Simulation summary

Calculations on AgYSe₂(001) surface [P-42₁m, No. 113] (12.8 Å film) with DFT-PBEsol yield an EA of 3.83 eV.
With HSE06+D3(BJ), we obtain for Bi substituting for Sn in 2H-SnS2 [P-3m1] (1 in 9) (remark: doubtful: the moment doesn't fit the electron count, so bands are partly filled on this k-mesh) a calculated largest spacing between adjacent energy levels near the Fermi level of 1.113 eV, a calculated HOMO-LUMO energy gap ΔE_HL of 0.000 eV, a net spin magnetisation per cell of 0.750 μ_B and a maximum local spin moment of 0.074 μ_B. In experiments on SnS2 (P-3m1), the band gap is 2.1 eV (n-type).
With DFT (LDA), we obtain for a N_O center (site 2 of 8) in ivsite (Na₃HS₂O₈) (1 in 32) a calculated largest spacing between adjacent energy levels near the Fermi level of 4.287 eV and a calculated HOMO-LUMO energy gap ΔE_HL of 0.631 eV.
With DFT-PBEsol, we obtain for a V_In⁰ center in InBaGe [P3m1, No. 156] (27-atom cell, from the pure elements) an E_form of 0.95 eV.
Calculations on a Mg_In center (next to 1 P and 3 Sb) in ordered In₀.₄Al₀.₆P₀.₆Sb₀.₄ [R3m, No. 160] (1 in 8) with DFT (r2SCAN) yield a substitution energy E_sub of -0.69 eV.
With DFT (r2SCAN), we obtain for the (010) surface of In5PAsSb3 [Imm2] (6.7 Å film) a specific surface energy of 0.52 J m-2.
Calculations on a thin film exposing the (010) face of Rh₂Sc₇Se₂ (about 14 Å thick (on the ordered crystal's own axes), with Ir for the outermost Rh) with vdW-DF2 yield a D(E) averaged from about 0.2 eV below to about 0.2 eV above E_F of 0.994 states/eV per atom.
With DFT-PBEsol, we obtain for a Cd_Ag center in AgZr₃ [Pm-3n, No. 223] (1 in 8) a substitution energy E_sub of -0.25 eV.
Calculations on a neutral Al vacancy in Zr3IrRhNiAl3 [P3] (27-atom cell) with DFT (r2SCAN) yield a mean radial displacement of the defect's first coordination shell (positive outward) of -0.015 Å and a greatest distance moved by any host atom of 0.208 Å.
Calculations on Cd₂MgO₃(010) surface [Cc, No. 9] (10.4 Å film) with DFT (LDA) yield an E_vac − E_VBM of 5.84 eV.
Calculations on Sn₆Mg₅Ca [C2/m, No. 12] with DFT (r2SCAN) yield an a-axis lattice constant of 9.760 Å, a unit cell dimension b of 14.49 Å, a length of lattice vector c of 4.617 Å, a volumetric mass density of 5.003 g/cm^3, an avg. NN distance r_NN of 3.112 Å and a lattice angle β of the conventional cell of 117.3 °.
Calculations on ordered YSc₀.₅In₀.₅N₂(100) surface [Pmm2, No. 25] (11.9 Å film) with hybrid DFT (HSE06) yield a calculated band gap of 2.05 eV.
Calculations on a Heᵢ⁰ center in Fr₂Se₃ [Cc, No. 9] (30-atom cell) with r²SCAN0 yield a calculated largest spacing between adjacent energy levels near the Fermi level of 2.563 eV and a calculated HOMO-LUMO energy gap ΔE_HL of 2.563 eV.
Calculations on Rb2LiRhBr6 [P-3m1] with r²SCAN+SOC yield an electron band mass of 1.18 m_0.
Calculations on HfZrTi2Te6 [Pm] with PET-OMat-S (machine-learned potential) yield a bulk modulus of 45 GPa.
Calculations on Pt₄Ni₃Fe₂ [Fmm2, No. 42] with PET-OMat-S (machine-learned potential) yield a shear sound speed (polycrystalline) of 2.358 km s⁻¹ and a Debye temperature from elastic constants of 329.8 K.
With MS-B86bl, we obtain for a Zr_Hf⁰ center in ZrHfCS [R3m, No. 160] (28-atom cell) (remark: doubtful) a D(E) averaged from about 0.4 eV below to about 0.4 eV above E_F of 0.169 states/eV per atom.
With BLYP, we obtain for ordered In₂Se₀.₅S₀.₅ [C2/m, No. 12] a D(E) averaged from about 0.4 eV below to about 0.4 eV above E_F of 0.192 states/eV per atom.
With DFT-PBEsol, we obtain for AlIr₂W(110) surface [P4/mmm, No. 123] (4.0 Å film) a D(E) averaged from about 0.2 eV below to about 0.2 eV above E_F of 0.825 states/eV per atom.
Calculations on In₂CuNi₂(11-20) surface [P3m1, No. 156] (4.2 Å film) with SevenNet-0 (machine-learned potential) yield a specific surface energy of 0.84 J m-2.
Calculations on a Cᵢ⁰ center in Pt₃IrLa₂Si₄ [P-4m2, No. 115] (40-atom cell, from the pure elements) with MACE-MPA-0 (machine-learned potential) yield an E_form of 2.39 eV.
Calculations on CrRh2Te4 [C2/m] with HISS yield a D(E) averaged from about 0.2 eV below to about 0.2 eV above E_F of 0.202 states/eV per atom, a spin polarisation of the electronic states near the Fermi level of 84.81 % and a maximum local spin moment of 3.748 μ_B.
Calculations on a sheet of WMoS3Se [C2/m] (2 layers) with r²SCAN+rVV10 yield an electron band mass of 0.47 m_0.
Calculations on Al₁₀NiCuTi₂ [Pm, No. 6] with DFT-PBEsol yield an average distance between Cu and its 12 nearest neighbours of 2.704 Å and an average distance between Ni and its 12 nearest neighbours of 2.690 Å.